Calculated properties

Formula	System	Theory	Remark	Segregation-induced change in GB specific resistance [fΩ m²]	RA product [fΩ m²]	R̄ [%]	G/A (Landauer) [×10¹⁵ S/m²]
S at the Σ5 (310)[001] symmetric tilt grain boundary in bcc W	interstitial, 3.15 solute atoms per nm²	LAK + Landauer transport	the same calculation in r2SCAN missed its lab check on pure metals' clean boundaries; the solute changed the boundary's structure; the functionals differ widely on the added resistance; may not be converged	0.1	1.39	51.5	0.3712